1. AlBAs2 (space group P3m1, No. 156): r²SCAN calculated density 4.277 g/cm3, mean nearest-neighbour (NN) spacing 2.201 angstrom, unit cell dimension a 3.677 angstrom, unit-cell parameter c 18.67 angstrom
2. SnHfSr2O6 (space group P4/mmm, No. 123): GGA-PBEsol calculated density 6.950 g/cm3, mean nearest-neighbour (NN) spacing 2.202 angstrom, unit cell dimension a 4.090 angstrom, unit-cell parameter c 8.121 angstrom, mean Hf-site bond distance (CN = 6) 2.043 angstrom
3. Co (space group Fm-3m, No. 225): DFT-LDA calculated density 9.767 g/cm3, mean nearest-neighbour (NN) spacing 2.420 angstrom, unit cell dimension a 3.422 angstrom, mean Co-site bond distance (CN = 12) 2.420 angstrom [experiment: density = 8.7 g/cm³ (β, fcc (A1), 291 K), a = 3.54 Å (γ, fcc, high-temperature phase)]
4. Mo2PSe2 (space group R-3m): PBE+D3(BJ) calculated density 6.963 g/cm3, mean nearest-neighbour (NN) spacing 2.484 angstrom, unit cell dimension a 3.628 angstrom, mean Se-site bond distance (CN = 3) 2.653 angstrom
5. Ca2TiSnO6 (space group Amm2): GGA-PBEsol calculated density 4.567 g/cm3, mean nearest-neighbour (NN) spacing 1.997 angstrom, unit cell dimension a 7.814 angstrom, lattice parameter b 5.564 angstrom, unit-cell parameter c 5.732 angstrom, mean Ca-site bond distance (CN = 12) 2.819 angstrom
6. hcp Ta (space group P63/mmc, No. 194): GGA-PBEsol calculated density 16.58 g/cm3, mean nearest-neighbour (NN) spacing 2.869 angstrom, unit cell dimension a 2.869 angstrom, unit-cell parameter c 5.085 angstrom, mean Ta-site bond distance (CN = 12) 2.952 angstrom [experiment: Ta (Im-3m): density = 16.6 g/cm³ (bulk)]
7. Pb2CO2 (space group I-4m2, No. 119): PBE+D3(BJ) calculated density 9.284 g/cm3, mean nearest-neighbour (NN) spacing 2.159 angstrom, unit cell dimension a 3.676 angstrom, unit-cell parameter c 12.14 angstrom, mean Pb-site bond distance (CN = 4) 2.199 angstrom
8. HfPbCa2O6 (space group I4/m, No. 87): GGA-PBEsol calculated density 6.999 g/cm3, mean nearest-neighbour (NN) spacing 2.137 angstrom, unit cell dimension a 5.682 angstrom, unit-cell parameter c 8.258 angstrom, mean Hf-site bond distance (CN = 6) 2.047 angstrom